First-principles data

CaNi2P2 (I4/mmm) by PET-OMAD-S (machine-learned potential) => bulk modulus 124 GPa
Sr2CuZnN (P4/mmm) by DFT-PBEsol => bulk modulus 58 GPa
Al4RhNi (I422) by DFT-PBEsol => bulk modulus 110 GPa
TiRu2RhAl2 (Cmmm) by DFT-HSE06 => bulk modulus 230 GPa
Li5Pt (P-62m) by DFT-HSE06 => bulk modulus 32 GPa
ZrAuAl (P-6m2) by DFT-PBEsol => bulk modulus 138 GPa
PtNiSi (F-43m) by DFT-PBEsol => bulk modulus 211 GPa
B4PAs2Sb (Pmm2) by DFT-PBEsol => bulk modulus 136 GPa
Sr2Ag4AlPbGe2 (C2) by PET-MAD-S 1.6 (machine-learned potential) => bulk modulus 57 GPa
BaAu2Sn2 (I4/mmm) by HSE12s => bulk modulus 61 GPa
Sr2Ag8ZnHg (P-6m2) by PET-OMat-S (machine-learned potential) => bulk modulus 56 GPa
IrAgCu6 (P4/mmm) by PET-MAD-S 1.6 (machine-learned potential) => bulk modulus 150 GPa
TiRuNiAl (F-43m) by PET-OMat-S (machine-learned potential) => bulk modulus 185 GPa
MgSn2HgTe4 (P2/m) by DFT-r2SCAN => bulk modulus 46 GPa
Y3Al4Ge2 (P-62m) by DFT-PBEsol => bulk modulus 84 GPa
HfZrTiS6 (Cm) by MACE-MPA-0+D3(BJ) (machine-learned potential) => bulk modulus 45 GPa
Pb6HgSTe6 (R3m) by GFN1-xTB (tight binding) => bulk modulus 94 GPa
ScPdCuSn (F-43m) by DFT-HSE06 => bulk modulus 120 GPa
BaGa2Po4 (I422) by PET-MAD-S 1.6 (machine-learned potential) => bulk modulus 23 GPa
Pt3Sn2Pb (R32) by DFT-PBEsol => bulk modulus 134 GPa
ReAlSn (I4mm) by PET-OMat-S (machine-learned potential) => bulk modulus 154 GPa
MgScCu4 (F-43m) by PET-OMat-S (machine-learned potential) => bulk modulus 97 GPa
fluorite-type PtSn2 by DFT-r2SCAN => bulk modulus 107 GPa
Fr2Na3I5 (C2/m) by PET-MAD-S 1.6 (machine-learned potential) => bulk modulus 13 GPa